Calculated properties

formula & space group & system & functional & distance of the phosphorus atom from its nominal lattice position [Å] \\
\hline
Mo & Im$\bar{3}$m & interstitial carbon atom paired with a substitutional phosphorus atom on the molybdenum site, 108-site supercell, pair separation 3.54 Å, 2 common host neighbors, C coordinated by 6 Mo & r2SCAN meta-GGA & 0.07 \\